Calculated properties

With r2SCAN+rVV10//rev-vdW-DF2, we obtain for the step with initial state cyclo[CCCCHCHCH]* and final state CCHCHCHCC* on Ir (211) (remark: not checked against measurements) a reaction energy (each species adsorbed separately) of -0.47 eV.
With DFT-HSE06, we obtain for interstitial H near the interface of pseudomorphic Ge on Si(001) (2.7 Å into the Si from interface 1, bonded to 1 Ge + 1 Si at charge +1, bonded to 1 Si at charge -1) (remark: one site in one model; a metastable level; its depth differs with its charge; this method missed its lab check) a transition level above valence band of Ge (+1/0) of 0.04 eV, a transition level below conduction band of Ge (+1/0) of 0.40 eV, a transition level above valence band of Si (+1/0) of 1.01 eV and a transition level below conduction band of Si (+1/0) of 0.12 eV.
With r2SCAN + Kubo-Greenwood on PBEsol geometries, we obtain for antisite mixing between the sublattices of Al$_3$Ru$_2$ (space group I4/mmm) (long-range order parameter 0.50, where 1 is ordered and 0 random, atoms at rest, averaged over directions) (remark: not checked against measurements; run without spin, though such a defect may be magnetic; a cell changed shape, which a film might not allow) a residual resistivity of 252 μΩ cm.
Calculations on the reaction MoO2Cl2(g) + 4 SiHCl3(g) + 3 H2(g) → MoSi2(s) + 2 SiCl3OH(g) + 8 HCl(g) with ωB97M-V with measured sublimation enthalpies and rev-vdW-DF2's formation energy of the solid (remark: this method missed its lab check) yield a reaction enthalpy at 298 K of 0.01 eV.
With HISS, we obtain for H interstitial near the amorphous Al$_2$O$_3$/amorphous InGa$_3$Zn$_2$O$_8$ interface (0.6 Å into the amorphous Al2O3 from interface 1, bonded to 1 O at charge +1, bonded to 2 O at charge -1) (remark: one site in one model; a metastable level in HSE06; the H stays a proton, with its electrons on the stack's own atoms; the same calculation in HSE06 missed its lab check) a transition level above valence band of amorphous InGa3Zn2O8 (0/-1) of 2.59 eV.
With binary-encounter-Bethe (BEB) theory on Hartree-Fock orbitals with an ωB97M-V threshold, we obtain for gaseous InF(OH) (name: fluoro(hydroxo)indium) (remark: not checked against measurements) a peak total electron-impact ionization cross section of 6.47 Å² and an electron energy at the peak of the ionization cross section of 102 eV.
With DFT-r2SCAN, we obtain for an O atom (bonded to 1 In and 2 Ga; to 1 In, 2 Ga and 1 Zn without the defect; 3.98 Å from the defect) at an O vacancy holding two H (charge 0; as two H on metals; the missing O was bonded to 2 In and 2 Zn; nearest metals In at 1.9 Å, In at 2.2 Å, Zn at 2.3 Å, Zn at 2.3 Å and Ga at 3.4 Å) in a-InGaZnO$_4$ at a low density of 5.24 g/cm³ (remark: such values missed their lab check; a learned potential made the glass) a quadrupole coupling C_Q of ¹⁷O of 4.37 MHz and a field-gradient asymmetry η of 0.84.
Calculations on H_i in a-In-Ga-Zn-O (In:Ga:Zn = 2:3:1) (mean over samples) with HSE06 (relaxed in HSE06) + transition-state theory with r2SCAN prefactors (remark: a learned potential made the glass; the activation energy is too high, to judge by measurements) yield a log10 of the defect's diffusivity in cm²/s (charge +1, at 100 °C) of -19.8, a log10 of the defect's diffusivity in cm²/s (charge +1, at 200 °C) of -16.0, a log10 of the defect's diffusivity in cm²/s (charge +1, at 300 °C) of -13.5 and a log10 of the defect's diffusivity in cm²/s (charge +1, at 400 °C) of -11.7.
Calculations on the gas-phase electron-impact dissociative ionization e + CF$_2$ClI → CFClI⁺ + F + 2e with PBE0-D3(BJ)//ωB97X-D3(BJ) yield a thermochemical threshold energy at 0 K of 12.58 eV.
With r2SCAN on r2SCAN+rVV10 geometries, we obtain for a C atom (in C5H7O; bonded to 3 H and C; one of 2 alike) of reacted acetylacetone (enol) (split into C5H7O (on Si) and OH (on Si)) on bare (100)-oriented silicon surface with asymmetric dimers in a primitive (2×2) pattern (coverage 0.85 per nm²) (remark: other products may be lower) a Bader charge of C (ground state) of -0.01 e and a range of the initial-state C 1s shifts over the like atoms (highest less lowest) of 0.09 eV.
Calculations on RhGa3 (space group Cmcm) (r2SCAN structure, axes a < c < b) with r2SCAN+SOC yield a ballistic conductance per area (across the (111) plane) of 0.416 ×10¹⁵ S/m².
Calculations on the AbbA BccB stacking configuration of a parallel InSe bilayer (at -1% biaxial strain, sites lettered from the bottom, anions in capitals) with r2SCAN+rVV10 (remark: not checked against measurements) yield an interlayer spacing between the facing atomic planes of 3.142 Å, an electrostatic potential step (vacuum above minus below) of -4.5 mV, an interlayer shear mode of rigid layers of 12.4 cm-1, an interlayer breathing mode of rigid layers of 22.7 cm-1, a mean electrostatic potential at the upper layer's atoms minus the lower's of -4.7 mV and an electron transfer from the lower layer to the upper of 0.36 ×10¹² cm⁻².
Calculations on a 180° wall with an (010) wall plane in the polar o-phase (Pca2_1) of Hf$_{0.5}$Zr$_{0.5}$O$_2$ (with the tetragonal pattern kept and the polar layers in register, cations ordered in planes that alternate along c) with DFT-r2SCAN (remark: not checked against measurements) yield a wall energy of 337.5 mJ/m², a barrier for the whole wall to move one step (with oxygen staying in its cation tetrahedron) of 47.7 mJ/m² and a change in polarization across the wall (with oxygen staying in its cation tetrahedron) of 103.7 μC/cm².
With DFT-PBEsol, we obtain for rock-salt MgO with 1 Be for Mg in 16 formula units ((111) film at -1% biaxial strain, space group Cm, pseudocubic axes a ≤ b ≤ c, single domain at 0 K and fixed strain) (remark: the same calculation in r2SCAN+rVV10 missed its lab check; r2SCAN+rVV10 misses the rise in permittivity seen in real (Be,Mg)O films) a lowest principal static permittivity of 9.82, a middle principal static permittivity of 10.0 and a highest principal static permittivity of 10.8.
Calculations on NH$_2$NH adsorbed on Ru(0001) in the presence of 1.3 preadsorbed ethylbenzene molecules per nm² (1.59 nm² cell, PhEt: ethylbenzene) with rev-vdW-DF2 (remark: this method missed its lab check on clean surfaces; the clean surface's cell may differ in width) yield a change in adsorption energy from the clean surface (positive if weaker) of 0.33 eV.
With HSE06 on r2SCAN geometries, we obtain for a Ga atom (bonded to 4 O at 1.80 to 1.89 Å) in amorphous In-Ga-Zn oxide (In:Ga:Zn = 1:1:2) (defect-free, quenched sample 3) (remark: such values missed their lab check; a learned potential made the glass) a quadrupole coupling C_Q of ⁷¹Ga of 17.1 MHz.